Computed values

alpha-quartz SiO2, defect pair of a substitutional phosphorus impurity at the silicon site and a substitutional boron impurity at the silicon site, charge 0, C1 symmetry, local vibrational mode: the 4th highest of 6, mainly a stretch of O-P, in a phonon gap / r2SCAN / fraction of the mode's kinetic energy on one O atom 1.58 Å from the defect P atom 0.47 / fraction of the mode's kinetic energy on one O atom 1.57 Å from the defect P atom 0.15 / KE(defect P)/KE(mode) 0.13
4H-SiC, defect pair of a native carbon interstitial and carbon on the silicon site, 4H polytype, charge +2, Cs symmetry, local vibrational mode: the 5th highest of 5, mostly of atoms other than the defect's C and C, in a phonon gap / r2SCAN / E_kin(atom)/E_kin(mode) for C at 1.47 Å from the defect's C (higher ratio of 2 such atoms) 0.25 / E_kin(atom)/E_kin(mode) for C at 1.46 Å from the defect's C (higher ratio of 2 such atoms) 0.15 / mode localisation by kinetic energy fraction on the more weakly participating of 2 C neighbours 1.46 Å from the defect's C 0.14 / mode localisation by kinetic energy fraction on the more weakly participating of 2 C neighbours 1.47 Å from the defect's C 0.12